beta-Si3N4 in P63/m, substitutional vanadium on the Si site, charge +1, atom: N with 2 Si at 1.77 Å and 1 V at 1.80 Å, 1.8 Å from the defect by HSE06 ΔSCF on r2SCAN geometries (remark: such values missed their lab check) → N 1s core-level shift relative to the same site in the perfect crystal 0.80 eV, N 1s XPS chemical shift vs. the mean of all nitrogen sites in the defect-free crystal 0.90 eV
HfO2 (amorphous, 6.7 surface OH per nm²), N atom (bonded to 2 C and Sn, and to Hf of the surface) of intact adsorbed Sn(NMe2)4, surface coverage 0.84 nm⁻² by HSE06 ΔSCF on r2SCAN+rVV10 geometries (remark: not checked against measurements; one small patch, and a learned potential made the glass; at best metastable, as a reacted form is lower; a bond of the surface opens) → ΔBE(N 1s) relative to N bound to 2 C and Sn in TDMASn vapor -0.06 eV